The (110) face of LaYAuZn [P4mm] (10.2 Å thick film) was studied in SCAN+rVV10, where its D(E) averaged from about 0.2 eV below to about 0.2 eV above EF equals 0.729 states/eV per atom. Within r2SCAN, MgRhPdZn [F-43m] is found to have a D(E) averaged from about 0.2 eV below to about 0.2 eV above EF of 0.294 states/eV per atom and an average Fermi velocity of 6.938 10⁵ m/s. Within r²SCAN+SOC, the (11-20) surface of PtPd [P-6m2] (12.2 Å film) (remark: doubtful) is found to have a D(E) averaged from about 0.2 eV below to about 0.2 eV above EF of 1.722 states/eV per atom. Within r²SCAN+rVV10, YCu3P2 [P-3m1] is found to have a D(E) averaged from about 0.2 eV below to about 0.2 eV above EF of 0.066 states/eV per atom.